Simulation summary

Q: What does G0W0@r2SCAN give for cubic titanium(IV) pyrophosphate (Pa3̄)?
A: The computed direct–fundamental quasiparticle gap difference (G₀W₀, electron–hole interaction neglected) is 0.03 eV.

Q: What does G0W0@r2SCAN give for trigonal Zn₂SrN₂ (P3̄m1)?
A: The computed direct–fundamental quasiparticle gap difference (G₀W₀, electron–hole interaction neglected) is 0.00 eV.